When the trigonal Mo2CoNi2Si4 (10-10) surface in P-3m1, no. 164 (6.5 Å film) is calculated with HSEsol, the N(E) within ~0.2 eV of E_F is 0.326 states/eV per atom.
We ran GGA-PBEsol on NbMo in P4/nmm and found that its N(E) within ~0.2 eV of E_F is 0.622 states/eV per atom, its Hill-averaged shear modulus G_H is 83.22 GPa, its E_Hill is 222.9 GPa, its second-order elastic constant C11 is 339.7 GPa, its second-order elastic constant C12 is 209.9 GPa and its second-order elastic constant C13 is 149.3 GPa.
We ran GGA-PBEsol on a (100)-oriented film of Ti2NbC (about 10 Å thick (on the ordered crystal's own axes), with Al for the outermost Ti) and found that its N(E) within ~0.2 eV of E_F is 0.695 states/eV per atom.
When the monoclinic VNbO4 (110) surface in C2/m, no. 12 (3.7 Å film) is calculated with PBEsol+SOC, the N(E) within ~0.2 eV of E_F is 0.665 states/eV per atom, the largest local magnetic moment (spin contribution) is 1.771 μB and the highest atom-resolved orbital moment m_L in absolute value is 0.082 μB.
When the hexagonal YAgAl (11-20) surface in P-6m2, no. 187 (4.6 Å film) is calculated with GGA-PBEsol (remark: doubtful: the cells may differ in a second way, such as a distortion that only some of them made, so their differences needn't come from the stated change), the N(E) within ~0.2 eV of E_F is 1.068 states/eV per atom.
We ran GGA-PBEsol on trigonal CoPd4Ni3 in P3m1, no. 156 and found that its N(E) within ~0.2 eV of E_F is 1.549 states/eV per atom, its spin polarization around the Fermi energy is -51.06 %, its Hill-averaged shear modulus G_H is 73.13 GPa, its E_Hill is 196.7 GPa, its second-order elastic constant C11 is 331.7 GPa and its second-order elastic constant C12 is 171.7 GPa.
When the (100) surface of NbZnGa in P4/nmm (7.3 Å film) is calculated with GGA-PBEsol, the N(E) within ~0.2 eV of E_F is 0.650 states/eV per atom.
We ran PBEsol+D3(BJ) on a (10-10)-oriented film of CaSn2 (about 12 Å thick, with Pb for the outermost Sn) and found that its N(E) within ~0.2 eV of E_F is 0.388 states/eV per atom.
When the rhombohedral Ni2Cu2Al3 (11-20) surface in R3m, no. 160 (5.4 Å film) is calculated with r²SCAN+rVV10, the N(E) within ~0.2 eV of E_F is 0.551 states/eV per atom.
When tetragonal Ti5TaIn4 in P4/mmm, no. 123 is calculated with HISS, the N(E) within ~0.2 eV of E_F is 0.409 states/eV per atom.
When the cubic YScInAl (110) surface in F-43m, no. 216 (12.5 Å film) is calculated with LDA, the N(E) within ~0.2 eV of E_F is 0.758 states/eV per atom.
When the (110) surface of Ti4FeRh in P4/mmm (8.5 Å film) is calculated with r²SCAN, the N(E) within ~0.2 eV of E_F is 0.992 states/eV per atom.
When the orthorhombic HfAu4Ga (100) surface in Cmmm, no. 65 (7.3 Å film) is calculated with TASK, the N(E) within ~0.2 eV of E_F is 0.400 states/eV per atom.
When CaNiGe in P4/nmm is calculated with LDA, the N(E) within ~0.2 eV of E_F is 0.724 states/eV per atom.
We ran HSE12 on the hexagonal Hf3PdNi2Al3 (10-10) surface in P-62m, no. 189 (18.0 Å film) and found that its N(E) within ~0.2 eV of E_F is 0.303 states/eV per atom.
When the (100) surface of Ti3Sn in I4/mmm (6.0 Å film) is calculated with HSE, the N(E) within ~0.2 eV of E_F is 0.670 states/eV per atom.